ωB97M-V/C-PCM//B3LYP-D4 gives aqueous-phase Si–Ge bond scission in the SiGe cluster model Si(GeH₃)(OH)₂-GeH₃ by HO₂⁻ without O–O cleavage in the anion (extra explicit waters: 3, etchant: 1 M, mechanism: associative) (remark: this method missed its lab check) a ΔG of the product complex vs. separated reactants (25 °C) of -94.3 kJ/mol.
DLPNO-CCSD(T)/CBS//B3LYP-D4 plus ωB97M-V/SMD solvation predicts that the reaction of HBr with In(OH)₂(H₂O)–AsH₂ (model compound for InAs) that cleaves the In–As linkage in aqueous solution (3 additional explicit water molecules, 1 M preassociated etchant, incoming ligand binds to the metal first) (remark: this method missed its lab check; includes the metal's uptake of water; the metal may hold too few waters) has a ΔG of the product complex vs. separated reactants (25 °C) of -17.9 kJ/mol.
LC-ωPBE-D3(BJ)/SMD//B3LYP-D4 gives Si-O cleavage by aqueous acetic acid in a Si(OH)₃-OSi(OH)₃ cluster representing SiO₂ (extra explicit waters: 3, etchant: 1 M, mechanism: associative) (remark: this method missed its lab check) a ΔG of the product complex vs. separated reactants (25 °C) of 45.6 kJ/mol.
ωB97M-V/SMD//B3LYP-D4 gives the cleavage of the SiH(OH)-Si backbond by OH⁻ in water on an edge of the H-capped Si10 cage model of Si(100) (extra explicit waters: 3, etchant: 1 M, mechanism: associative) (remark: this method missed its lab check) a ΔG of the product complex vs. separated reactants (25 °C) of -86.5 kJ/mol.
ωB97M-V/C-PCM//B3LYP-D4 gives OH⁻-mediated Si–N bond breaking in the Si(NH₂)₂F-NHSiH₃ cluster model of silicon nitride in water (extra explicit waters: 3, etchant: 1 M, mechanism: associative) (remark: this method missed its lab check) a ΔG of the product complex vs. separated reactants (25 °C) of -24.4 kJ/mol.
r²SCAN-D4/SMD//B3LYP-D4 gives the breaking of the Si-Ge bond in a cluster model of SiGe, SiH₂F-GeH₃, on reaction with HF₂⁻ in the aqueous phase (extra explicit waters: 3, etchant: 1 M, mechanism: associative) (remark: this method missed its lab check) a ΔG of the product complex vs. separated reactants (25 °C) of -99.9 kJ/mol.
ωB97M-V/SMD//B3LYP-D4 predicts that aqueous Si-N bond scission in Si(NH₂)(OH)₂-N(SiH₃)₂ (a cluster representing silicon nitride) by HF in the presence of H₃O⁺ (extra explicit H2O: 3, etchant: 1 mol/L, preassociated, mechanism: associative) (remark: this method missed its lab check) has a ΔG of the product complex vs. separated reactants (25 °C) of -81.4 kJ/mol.
ωB97M-V/SMD//B3LYP-D4 gives the aqueous cleavage of the Ge-Si bond of Ge(SiH3)(OH)2-SiH3 (a cluster model of SiGe) by F⁻ (no further explicit waters, etchant at 1 mol/L, associative path) (remark: this method missed its lab check; with so few waters the separated reactants lie too high, so the etchant seems too reactive) a ΔG of the product complex vs. separated reactants (25 °C) of -34.4 kJ/mol.